| compound | space group | case | theory | remark | result |
|---|---|---|---|---|---|
| Zr₂CSn MAX phase | P6₃/mmc | V_C (q = 0) center, 32-atom supercell, referenced to the pure elements | DFT (r2SCAN) | - | ΔE_f 3.32 eV |
| Mg2PCl | P-6m2 | (11-20) surface, 4.5 Å film | PBE0@PBE | - | theoretical minimum direct band gap 3.823 eV |
| In₃Ga₃AsPSb₄ | Cm | - | PBE+D3(BJ) | doubtful: it includes the strain energy of another functional's geometry | ΔE_mix vs. Cm In₃Ga₃As₂Sb₄ and Cm In₃Ga₃P₂Sb₄ 2.582 meV per atom |
| rhombohedral antimony triiodide | - | free-standing 2D crystal, 1-layer-thick film | r2SCAN+D3(BJ) | - | conduction band minimum below the vacuum level 3.86 eV |
| Ga₂AlAs₃ | Cm | Al_Ga (q = 0) center, 30-atom supercell, referenced to the pure elements | DFT (LDA) | doubtful: it includes the strain energy of another functional's geometry | ΔE_f -0.30 eV |
| (010)-oriented α-calcium hydride surface | - | 3.5 Å thick layer | PET-OMAD-S (machine-learned potential) | - | surface energy γ 0.66 J/m² |
| TaN | P63/mmc | (10-10) surface, 7.5 Å film | PET-OMat-S (machine-learned potential) | - | surface energy γ 1.68 J/m² |
| (100)-oriented D022 titanium trialuminide surface | - | 7.6 Å thick layer | DFT (LDA) | - | surface energy γ 2.06 J/m² |